Calculated properties

Calculations on NaLi<sub>2</sub>P (Fm-3m) with r²SCAN yield a formation enthalpy of -0.66 eV/atom.
With MACE-MPA-0 (machine-learned potential), we obtain for AlCoCu<sub>2</sub> (P4mm) a formation enthalpy of -0.15 eV/atom.
Calculations on Ta2Mo2CN (I-4m2) with r²SCAN yield a formation enthalpy of -0.49 eV/atom.
Calculations on Ti<sub>3</sub>Ta<sub>3</sub>Al<sub>2</sub> (R32) with r²SCAN yield a formation enthalpy of -0.19 eV/atom.
Calculations on defect chalcopyrite cadmium gallium telluride (I-4) with GGA-PBEsol yield a formation enthalpy of -0.32 eV/atom.
With GGA-PBE, we obtain for CdBeSSe (P3m1) a formation enthalpy of -0.58 eV/atom.
With BLYP, we obtain for NiCuAl (I4mm) a formation enthalpy of -0.34 eV/atom.
Calculations on RuZr<sub>3</sub>N<sub>4</sub> (I4/mmm) with r²SCAN yield a formation enthalpy of -1.35 eV/atom.
With r²SCAN, we obtain for Ta2TiC3 (P-3m1) a formation enthalpy of -0.88 eV/atom.
Calculations on SrZn<sub>5</sub> (P6/mmm) with GGA-PBEsol yield a formation enthalpy of -0.21 eV/atom.
With GGA-PBE, we obtain for HfP2 (P6/mmm) a formation enthalpy of -0.22 eV/atom.
Calculations on HfGa<sub>2</sub> (P6/mmm) with PW91 yield a formation enthalpy of -0.26 eV/atom.
Calculations on HgMgBi (P4/nmm) with MS2 yield a formation enthalpy of -0.15 eV/atom.
Calculations on galena (lead monosulfide) (Fm-3m) with PW91 yield a formation enthalpy of -0.57 eV/atom. In the lab, it shows a formation enthalpy of -100.4 kJ/mol (298 K).
Calculations on TiInN2 (P4/mmm) (1 + 1 superlattice) with PET-MAD-S 1.6 (machine-learned potential) yield a formation enthalpy of -0.70 eV/atom.
Calculations on TiS<sub>2</sub> (titanium disulphide) (I4<sub>1</sub>/amd) with SevenNet-0 (machine-learned potential) yield a formation enthalpy of -1.18 eV/atom. When TiS2 (hexagonal, P-3m1) is measured, the formation enthalpy is -407.1 kJ/mol (298 K).